DFT results

W substituting for Si at the (103)[010] symmetric tilt grain boundary in C11b WSi2, most stable site, one antisite atom per 1.00 nm² by r²SCAN -> closest W-Si contact of the antisite atom 2.54 Å, distance from the W antisite atom to the nearest other W atom 2.62 Å, W-antisite Bader charge 0.31 e, Voronoi volume of the W antisite 14.0 Å^3
W substituting for Si at the tetragonal WSi2(110)/Ti-terminated TiN(111) coincidence interface, most stable site, one antisite atom per 0.71 nm², matched at 4:9 surface cells, rotated by 0.2°, TiN strained by 1.2% and 0.4% by r²SCAN (remark: an idealized interface, with no sites tried inside the TiN) -> closest W-Si contact of the antisite atom 2.61 Å, distance from the W antisite atom to the nearest other W atom 2.62 Å, closest W-Ti contact of the antisite atom 2.66 Å, closest W-N contact of the antisite atom 3.38 Å, W-antisite Bader charge -0.20 e, m_W,antisite (Hirshfeld) 0.00 μB